DFT results

Calculations on the reaction CH2CH* → CH2C* + H* on Rh(100) with harmonic transition-state theory on RPBE//rev-vdW-DF2 yield a log10 k_fwd (s⁻¹) at 200 °C of 9.8, a log10 k_fwd (s⁻¹) at 300 °C of 10.4, a log10 k_fwd (s⁻¹) at 400 °C of 10.9 and a 300 °C reverse rate constant per site at unit coverages, log10(k/s⁻¹) of 6.1.
Calculations on the reaction Ru(cymene)(chd)* → Ru(cymene)* + chd* on Ru(0001) precovered with 3.8 NH per nm² (1.59 nm² cell, chd: 1,3-cyclohexadiene, cymene: p-cymene) with harmonic transition-state theory on optB88-vdW//rev-vdW-DF2 (remark: the same calculation in rev-vdW-DF2 missed its lab check on clean surfaces' barriers; the path may rise further; only an estimate, as no saddle converged; may be too fast, as any rise to the separated fragments isn't counted) yield a log10 k_fwd (s⁻¹) at 200 °C of -1.1, a log10 k_fwd (s⁻¹) at 300 °C of 1.3 and a log10 k_fwd (s⁻¹) at 400 °C of 3.0.